Calculated properties

bare Mo(110) versus α-cristobalite SiO2(101) with 4.9 NH2 per nm², initial uptake of MoOCl4 with no inhibitor, partial pressure of the precursor: 10 Pa by transition-state theory on r²SCAN+rVV10 (no better than guessing on published processes) (remark: this method missed its lab check on sticking probabilities; first steps on ideal surfaces, not a film's selectivity; the slab has a lower form; this approach missed its lab check on selectivity; uptake on Mo(110) may be too high) -> log10 of the uptake rate on Mo(110) over that on aminated cristobalite (250 °C) 1.4, log10 of the uptake rate on Mo(110) over that on aminated cristobalite (400 °C) 2.3, log10 of the uptake rate on Mo(110) over that on aminated cristobalite (550 °C) 2.8